Computed values

Within r²SCAN+rVV10, the reaction O-H* + CCTBA → O-Co2(CO)6(C6H10·H)* (CCTBA = dicobalt hexacarbonyl tert-butylacetylene) on OH-terminated amorphous SiO2 (4.1 OH nm⁻²) (1.45 nm² surface unit cell) (remark: one patch of a glass that a learned potential made; the reference surface relaxed to a lower form; the slab has a lower form) is found to have a Bader partial charge on the reacting O atom in the transition-state structure of -1.54 e, a Bader partial charge on the reacting H atom in the transition-state structure of 0.14 e, a Bader partial charge on the reacting C atom in the transition-state structure of -0.27 e and a Bader partial charge on the reacting Co atom in the transition-state structure of 0.77 e.
The reaction O-H* + MoO2Cl2 → O-MoO2Cl* + HCl at a full inhibitor layer of (dimethylamino)trimethylsilane (bound by SiMe3(NMe2) + H* → SiC3H9* + C2H7N; 2.7 per nm²) on OH-terminated amorphous Al2O3 (7.2 OH nm⁻²) (1.11 nm² surface unit cell) was studied in r²SCAN+rVV10 (remark: one patch of a glass that a learned potential made; the slab has a lower form), where its Bader partial charge on the reacting O atom in the transition-state structure equals -1.26 e, its Bader partial charge on the reacting H atom in the transition-state structure equals 0.50 e, its Bader partial charge on the reacting Mo atom in the transition-state structure equals 2.57 e and its Bader partial charge on the reacting Cl atom in the transition-state structure equals -0.57 e.
The reaction O-H* + HfCp2Me2 → O-Hf(C5H5)2Me* + CH4 (HfCp2Me2 = bis(cyclopentadienyl)dimethylhafnium) at a full inhibitor layer of bis(dimethylamino)dimethylsilane (bound by SiMe2(NMe2)2 + H* → SiC4H12N* + C2H7N; 1.7 per nm²) on amorphous HfO2 with 6.7 OH per nm² (1.19 nm² cell) was studied in r²SCAN+rVV10 (remark: one patch of a glass that a learned potential made), where its Bader partial charge on the reacting O atom in the transition-state structure equals -1.31 e, its Bader partial charge on the reacting H atom in the transition-state structure equals 0.54 e, its Bader partial charge on the reacting Hf atom in the transition-state structure equals 2.24 e and its Bader partial charge on the reacting C atom in the transition-state structure equals -0.45 e.
Within r²SCAN+rVV10, the reaction [C2H3O2]* + Ru(tmm)(CO)3 → [C2H3O2]Ru(tmm)(CO)2* + CO (Ru(tmm)(CO)3 = tricarbonyl(trimethylenemethane)ruthenium) at a full inhibitor layer of acetic acid (bound by AcOH + OH* → C2H3O2* + H2O; 3.4 per nm²) on amorphous WO3 with 4.1 OH/nm² (model of the native oxide on W) (1.46 nm² surface unit cell) (remark: an unconfirmed saddle; one patch of a glass that a learned potential made) is found to have a Bader partial charge on the reacting O atom in the transition-state structure of -1.21 e, a Bader partial charge on the reacting Ru atom in the transition-state structure of 0.89 e and a Bader partial charge on the reacting C atom in the transition-state structure of 1.16 e.